DFT results

## amorphous InGaZnO4 cooled from the melt at 270 K/ps, O atom (bonded to 1 In and 2 Ga; 2.45 Å from the defect) at an O vacancy holding two H (charge 0; as two H on metals; the missing O was bonded to 2 In and 2 Ga; nearest metals Ga at 1.8 Å, In at 2.1 Å, Ga at 2.4 Å, In at 2.5 Å and In at 3.6 Å)
HSE06 on r²SCAN geometries results
remark: such values missed their lab check; a learned potential made the glass
quadrupole coupling C_Q of ¹⁷O: 4.56 MHz